Simulation summary

K3RbF2Cl2 (Pm) by PBE (remark: doubtful: the cell and its end members may not have kept one structure) => alloy formation enthalpy from the Pma2 parent compounds Rb2FCl and K2FCl -8.640 meV/atom
Sn2SeTe (C2/m), (100) slab, 7.1 Å thick by HSE06 (remark: doubtful: the step to a band edge, which was taken from another method's bands, may not hold here) => calculated E_gap 0.00 eV
α-strontium disilicide, (001) slab, 8.1 Å thick by LDA => work function Φ 3.69 eV
hcp yttrium, (11-20) slab, 5.4 Å thick by LDA => electronic density of states near the Fermi level (within about 0.2 eV) 2.081 states/eV per atom